We ran r²SCAN on rhombohedral B2 Co7 Mg3 [No. 166] and found that its largest magnetic moment from the spin density integrated over an atomic sphere is 2.00 μ_B.